{"formula": "Mg4SiGeSe8", "sg": "F-43m", "xc": "CAM-B3LYP", "mixing enthalpy with respect to Fd-3m Mg2SiSe4 and Fd-3m Mg2GeSe4 [meV per atom]": -0.718}